Calculated properties

1. monoclinic GaAt<sub>3</sub> (space group C2/m): rVV10 heat of formation -0.39 eV/atom
2. monoclinic Al<sub>2</sub>PdCuTa<sub>2</sub> (space group C2/m): SevenNet-l3i5 (machine-learned potential) (remark: without LO-TO splitting) highest optical phonon frequency at Γ 493 cm^-1
3. CoPt8 (space group I4/mmm): HSE N(E) within ~0.2 eV of E<sub>F</sub> 0.596 states/eV per atom, DOS spin polarization near E<sub>F</sub> -2.62 %, highest spin moment of any atom 2.520 μ_B
4. Ti3Ir2Pt (space group P4/mmm), -1.2% biaxial strain in the (001) plane: LDA N(E) within ~0.2 eV of E<sub>F</sub> 0.986 states/eV per atom, energy relative to the unstrained structure 4.630 meV atom⁻¹, half-trace of the in-plane stress tensor (compression negative) -4.444 GPa
5. tetragonal NbLaCa<sub>2</sub>O<sub>6</sub> (space group I4/m): GGA-PBEsol electron effective mass 0.92 m0
6. triclinic InPSSe<sub>3</sub> (space group P1): r²SCAN hole eff. mass (directional harmonic avg.) 0.727 m0, G<sub>VRH</sub> 11.98 GPa, Young's modulus E in the Hill approximation 29.97 GPa, ν (Hill average) 0.251, longitudinal wave velocity of the polycrystalline aggregate 2.958 km/s
7. Si5GeSn4 (space group R3m): MACE-MPA-0 (machine-learned potential) K<sub>0</sub> 66 GPa
8. orthorhombic ordered Sn<sub>1.5</sub>Si<sub>1.5</sub>Pb (space group Amm2): r2SCAN+SOC (remark: doubtful: the cell and its end members may not have kept one structure) mixing energy relative to Sn<sub>5</sub>Si<sub>3</sub> and Pb<sub>5</sub>Si<sub>3</sub> in the Amm2 structure 22.01 meV atom⁻¹